Simulation summary

- La2Rh3IrP4 [P-4m2]: r2SCAN unscreened Drude plasma energy 3.24 eV, minimum unscreened plasma energy over polarizations 2.02 eV, energy of the lowest-lying plasmon 17.96 eV, absorptance averaged over the solar spectrum in the opaque limit 50 %, daylight transmittance of a 10 nm film 32 %, energy width ΔE of the hyperbolic window 0.00 eV
- Sr2MnCrO6 [P4/mmm]: r2SCAN+U unscreened Drude plasma energy 1.79 eV, minimum unscreened plasma energy over polarizations 1.30 eV, energy of the lowest-lying plasmon 11.64 eV, absorptance averaged over the solar spectrum in the opaque limit 77 %, daylight transmittance of a 10 nm film 65 %, energy width ΔE of the hyperbolic window 0.13 eV
- Sr3Pd4Zn4 [Immm]: r2SCAN unscreened Drude plasma energy 4.21 eV, minimum unscreened plasma energy over polarizations 3.60 eV, energy of the lowest-lying plasmon 6.62 eV, −ε1/ε2 at 633 nm 0.58, absorptance averaged over the solar spectrum in the opaque limit 36 %, daylight transmittance of a 10 nm film 36 %
- SrNi5Sn3 [Cmcm]: r2SCAN unscreened Drude plasma energy 2.88 eV, minimum unscreened plasma energy over polarizations 2.38 eV, energy of the lowest-lying plasmon 13.93 eV, −ε1/ε2 at 633 nm 0.36, absorptance averaged over the solar spectrum in the opaque limit 41 %, daylight transmittance of a 10 nm film 35 %
- Zr6CuAg [I4/mmm]: r2SCAN unscreened Drude plasma energy 3.32 eV, minimum unscreened plasma energy over polarizations 2.82 eV, energy of the lowest-lying plasmon 15.83 eV, −ε1/ε2 at 633 nm 0.44, absorptance averaged over the solar spectrum in the opaque limit 36 %, daylight transmittance of a 10 nm film 23 %
- V2IrGa [Immm]: r2SCAN unscreened Drude plasma energy 3.39 eV, minimum unscreened plasma energy over polarizations 2.33 eV, energy of the lowest-lying plasmon 20.49 eV, absorptance averaged over the solar spectrum in the opaque limit 43 %, daylight transmittance of a 10 nm film 18 %, energy width ΔE of the hyperbolic window 0.00 eV
- BaPd4SbAs2 [P4/mmm]: r2SCAN unscreened Drude plasma energy 4.54 eV, minimum unscreened plasma energy over polarizations 3.87 eV, energy of the lowest-lying plasmon 13.25 eV, −ε1/ε2 at 633 nm 0.71, absorptance averaged over the solar spectrum in the opaque limit 43 %, daylight transmittance of a 10 nm film 45 %
- La4Ru2Zn3 [C2/m]: r2SCAN unscreened Drude plasma energy 2.76 eV, minimum unscreened plasma energy over polarizations 2.08 eV, energy of the lowest-lying plasmon 11.59 eV, absorptance averaged over the solar spectrum in the opaque limit 44 %, daylight transmittance of a 10 nm film 25 %, energy width ΔE of the hyperbolic window 0.00 eV
- TaPtCu [P-6m2]: r2SCAN unscreened Drude plasma energy 6.12 eV, minimum unscreened plasma energy over polarizations 5.46 eV, energy of the lowest-lying plasmon 14.17 eV, absorptance averaged over the solar spectrum in the opaque limit 42 %, daylight transmittance of a 10 nm film 20 %, energy width ΔE of the hyperbolic window 0.00 eV
- SrMgPd [Pnma]: r2SCAN unscreened Drude plasma energy 3.98 eV, minimum unscreened plasma energy over polarizations 3.53 eV, energy of the lowest-lying plasmon 6.98 eV, −ε1/ε2 at 633 nm 0.73, absorptance averaged over the solar spectrum in the opaque limit 35 %, daylight transmittance of a 10 nm film 38 %
- Mg7Pd [R-3m]: r2SCAN unscreened Drude plasma energy 6.34 eV, minimum unscreened plasma energy over polarizations 5.93 eV, energy of the lowest-lying plasmon 11.32 eV, −ε1/ε2 at 633 nm 1.5, absorptance averaged over the solar spectrum in the opaque limit 20 %, daylight transmittance of a 10 nm film 20 %
- TiWP2 [P-3m1]: r2SCAN unscreened Drude plasma energy 3.47 eV, minimum unscreened plasma energy over polarizations 3.07 eV, energy of the lowest-lying plasmon 21.77 eV, −ε1/ε2 at 633 nm 0.11, absorptance averaged over the solar spectrum in the opaque limit 43 %, daylight transmittance of a 10 nm film 23 %
- Sc3RuGe3 [C2/m]: r2SCAN unscreened Drude plasma energy 2.45 eV, minimum unscreened plasma energy over polarizations 2.18 eV, energy of the lowest-lying plasmon 16.75 eV, absorptance averaged over the solar spectrum in the opaque limit 51 %, daylight transmittance of a 10 nm film 29 %, energy width ΔE of the hyperbolic window 0.00 eV
- CuAl [Cm]: r2SCAN unscreened Drude plasma energy 5.72 eV, minimum unscreened plasma energy over polarizations 5.67 eV, energy of the lowest-lying plasmon 16.19 eV, −ε1/ε2 at 633 nm 0.46, absorptance averaged over the solar spectrum in the opaque limit 28 %, daylight transmittance of a 10 nm film 10 %
- Y4IrCu3 [Pmm2]: r2SCAN unscreened Drude plasma energy 3.47 eV, minimum unscreened plasma energy over polarizations 2.15 eV, energy of the lowest-lying plasmon 12.50 eV, −ε1/ε2 at 633 nm 0.39, absorptance averaged over the solar spectrum in the opaque limit 39 %, daylight transmittance of a 10 nm film 32 %
- MgIr2Ga [P4/mmm]: r2SCAN unscreened Drude plasma energy 6.91 eV, energy of the lowest-lying plasmon 19.68 eV, absorptance averaged over the solar spectrum in the opaque limit 39 %, daylight transmittance of a 10 nm film 32 %, energy width ΔE of the hyperbolic window 0.00 eV, ⟨ε2^inter⟩ (800–2500 nm) 10
- TiCrGe [P-62m]: r2SCAN unscreened Drude plasma energy 3.02 eV, minimum unscreened plasma energy over polarizations 1.29 eV, energy of the lowest-lying plasmon 18.94 eV, absorptance averaged over the solar spectrum in the opaque limit 46 %, daylight transmittance of a 10 nm film 20 %, energy width ΔE of the hyperbolic window 0.21 eV
- Ti3GeN [Cmcm]: r2SCAN unscreened Drude plasma energy 3.26 eV, minimum unscreened plasma energy over polarizations 2.20 eV, energy of the lowest-lying plasmon 16.83 eV, absorptance averaged over the solar spectrum in the opaque limit 46 %, daylight transmittance of a 10 nm film 29 %, energy width ΔE of the hyperbolic window 0.00 eV
- Y3CSb [Cmmm]: r2SCAN unscreened Drude plasma energy 2.86 eV, minimum unscreened plasma energy over polarizations 2.53 eV, energy of the lowest-lying plasmon 14.99 eV, absorptance averaged over the solar spectrum in the opaque limit 58 %, daylight transmittance of a 10 nm film 40 %, energy width ΔE of the hyperbolic window 0.00 eV
- Mo2Fe3B2 [Cmmm]: r2SCAN unscreened Drude plasma energy 4.37 eV, minimum unscreened plasma energy over polarizations 3.59 eV, energy of the lowest-lying plasmon 9.16 eV, absorptance averaged over the solar spectrum in the opaque limit 41 %, daylight transmittance of a 10 nm film 18 %, energy width ΔE of the hyperbolic window 0.00 eV
- WSi [P213]: r2SCAN unscreened Drude plasma energy 4.12 eV, energy of the lowest-lying plasmon 22.80 eV, absorptance averaged over the solar spectrum in the opaque limit 47 %, daylight transmittance of a 10 nm film 40 %, ⟨ε2^inter⟩ (800–2500 nm) 38
- Ti3RhC [Imma]: r2SCAN unscreened Drude plasma energy 3.36 eV, minimum unscreened plasma energy over polarizations 3.25 eV, energy of the lowest-lying plasmon 11.65 eV, absorptance averaged over the solar spectrum in the opaque limit 48 %, daylight transmittance of a 10 nm film 26 %, energy width ΔE of the hyperbolic window 0.00 eV
- Sr2CuZn3Ge4 [P-4m2]: r2SCAN unscreened Drude plasma energy 4.20 eV, minimum unscreened plasma energy over polarizations 3.07 eV, energy of the lowest-lying plasmon 13.74 eV, absorptance averaged over the solar spectrum in the opaque limit 42 %, daylight transmittance of a 10 nm film 29 %, energy width ΔE of the hyperbolic window 0.44 eV
- MoCoNi2 [I-4m2]: r2SCAN unscreened Drude plasma energy 3.87 eV, minimum unscreened plasma energy over polarizations 2.73 eV, energy of the lowest-lying plasmon 15.14 eV, absorptance averaged over the solar spectrum in the opaque limit 35 %, daylight transmittance of a 10 nm film 9 %, energy width ΔE of the hyperbolic window 0.00 eV
- Sc6PdP2Se3 [C2/m]: r2SCAN unscreened Drude plasma energy 2.67 eV, minimum unscreened plasma energy over polarizations 2.19 eV, energy of the lowest-lying plasmon 16.89 eV, absorptance averaged over the solar spectrum in the opaque limit 56 %, daylight transmittance of a 10 nm film 52 %, energy width ΔE of the hyperbolic window 0.00 eV
- CrNiPt2 [P4/mmm]: r2SCAN unscreened Drude plasma energy 5.33 eV, energy of the lowest-lying plasmon 22.19 eV, absorptance averaged over the solar spectrum in the opaque limit 33 %, daylight transmittance of a 10 nm film 15 %, energy width ΔE of the hyperbolic window 0.00 eV, ⟨ε2^inter⟩ (800–2500 nm) 50
- Ca3Mg2Ga [Cmmm]: r2SCAN unscreened Drude plasma energy 3.67 eV, minimum unscreened plasma energy over polarizations 3.53 eV, energy of the lowest-lying plasmon 10.44 eV, −ε1/ε2 at 633 nm 0.57, absorptance averaged over the solar spectrum in the opaque limit 33 %, daylight transmittance of a 10 nm film 36 %
- TaNiAu [Imm2]: r2SCAN unscreened Drude plasma energy 4.47 eV, minimum unscreened plasma energy over polarizations 3.15 eV, energy of the lowest-lying plasmon 14.06 eV, absorptance averaged over the solar spectrum in the opaque limit 47 %, daylight transmittance of a 10 nm film 19 %, energy width ΔE of the hyperbolic window 0.00 eV
- Pd2PtGa2 [Cmc21]: r2SCAN unscreened Drude plasma energy 4.49 eV, minimum unscreened plasma energy over polarizations 4.06 eV, energy of the lowest-lying plasmon 15.01 eV, −ε1/ε2 at 633 nm 0.19, absorptance averaged over the solar spectrum in the opaque limit 40 %, daylight transmittance of a 10 nm film 27 %
- Ba4PdCu3 [Pmm2]: r2SCAN unscreened Drude plasma energy 3.05 eV, minimum unscreened plasma energy over polarizations 2.14 eV, energy of the lowest-lying plasmon 6.05 eV, −ε1/ε2 at 633 nm 0.35, absorptance averaged over the solar spectrum in the opaque limit 47 %, daylight transmittance of a 10 nm film 43 %
- Ba2PdGa4Ge3 [P-4m2]: r2SCAN unscreened Drude plasma energy 3.04 eV, minimum unscreened plasma energy over polarizations 1.56 eV, energy of the lowest-lying plasmon 12.23 eV, absorptance averaged over the solar spectrum in the opaque limit 40 %, daylight transmittance of a 10 nm film 22 %, energy width ΔE of the hyperbolic window 0.00 eV
- MgZnGa4 [Pmmm]: r2SCAN unscreened Drude plasma energy 9.92 eV, minimum unscreened plasma energy over polarizations 9.36 eV, energy of the lowest-lying plasmon 13.30 eV, −ε1/ε2 at 633 nm 1.5, absorptance averaged over the solar spectrum in the opaque limit 12 %, daylight transmittance of a 10 nm film 9 %